DFT results

zinc-blende GaN (110) surface (F-43m, No. 216), 7.9 Å film
functional: PBE
VBM depth below vacuum: 5.6 eV
measured: GaN (P63mc): ionisation energy = 7.5 eV (p-type; sum of electron affinity and band gap)

WPbS₄ (001) surface (I4₁/a, No. 88), 3.9 Å film
functional: r2SCAN
VBM depth below vacuum: 6.2 eV

GeSb₂Se₂Te₂ (R3m, No. 160), isolated sheet, 1 layer
functional: LDA
remark: doubtful
VBM depth below vacuum: 4.6 eV

SnS₂, isolated sheet
functional: HSE06+D3(BJ)
VBM depth below vacuum: 7.4 eV

BiSc3SeTe5 (Cm), sheet, 1 layer
functional: LDA
remark: doubtful
VBM depth below vacuum: 5.1 eV

ordered Sr₀.₅Ca₀.₅Te (110) surface (P4/mmm, No. 123), 9.7 Å film
functional: PBEsol
VBM depth below vacuum: 4.5 eV

GeBiSbSe₄, isolated sheet
functional: PBEsol
remark: doubtful
VBM depth below vacuum: 5.6 eV

chalcopyrite GaAgSe₂ (110) surface (I-42d, No. 122), 6.3 Å film
functional: r2SCAN
VBM depth below vacuum: 6.0 eV

ordered Hf₀.₅Ti₀.₅O₂ (001) surface (P2₁, No. 4), 10.2 Å film
functional: PBEsol
VBM depth below vacuum: 4.2 eV

GeSi₅ (100) surface (I-4m2, No. 119), 7.7 Å film, hydrogen-capped
functional: WC
VBM depth below vacuum: 4.7 eV

zinc-blende MgSe (F-43m), (110) surface, 10.5 Å film
functional: PBE+D3(BJ)+SOC
VBM depth below vacuum: 6.1 eV

ordered BiSbSe₁.₅Te₁.₅ (Cm, No. 8), isolated sheet, 2 layers
functional: PBEsol
remark: doubtful
VBM depth below vacuum: 5.4 eV

GaAlP2 (I-42d), (110) surface, 9.6 Å film
functional: PBEsol
VBM depth below vacuum: 5.5 eV

In2BAlN4 (I-4), (100) surface, 11.4 Å film
functional: revPBE+D3(BJ)
VBM depth below vacuum: 4.9 eV

chalcopyrite GaCuSe₂ (110) surface, 8.1 Å film
functional: PBE
VBM depth below vacuum: 5.1 eV

In4AlN2Sb3 (R3m), (11-20) surface, 6.2 Å film
functional: PBEsol
VBM depth below vacuum: 4.6 eV